1. pristine W(110), reaction HfCl4 → HfCl3* + Cl* at a full inhibitor layer of thiophene (bound by thiophene → C4H4S*; 2.7 per nm²), less one molecule per cell,, surface cell area 1.48 nm², p = 10 Pa: transition-state theory on r2SCAN+rVV10 (remark: not checked against measurements; an unconfirmed saddle; the product can fall back, so it assumes a further step that takes 1 s; with estimated vibrations) base-10 logarithm of the per-site net rate in s⁻¹ at 150 °C, assuming no competing reactions -5.8, base-10 logarithm of the per-site net rate in s⁻¹ at 250 °C, assuming no competing reactions -4.6, base-10 logarithm of the per-site net rate in s⁻¹ at 350 °C, assuming no competing reactions -3.8
2. amorphous SiO2 with 4.1 OH per nm², reaction O-H* + MoOCl4 → O-MoOCl3* + HCl at a full inhibitor layer of trimethoxy(propyl)silane (bound by Si(nPr)(OMe)3 + H* → SiC5H13O2* + CH4O; 2.8 per nm²), 1.45 nm² cell, gas at 10 Pa: transition-state theory on optB88-vdW//r2SCAN+rVV10 (remark: not checked against measurements; one patch of a glass that a learned potential made; the slab has a lower form; with estimated vibrations) base-10 logarithm of the per-site net rate in s⁻¹ at 250 °C, assuming no competing reactions -23.3, base-10 logarithm of the per-site net rate in s⁻¹ at 400 °C, assuming no competing reactions -18.3, base-10 logarithm of the per-site net rate in s⁻¹ at 550 °C, assuming no competing reactions -15.1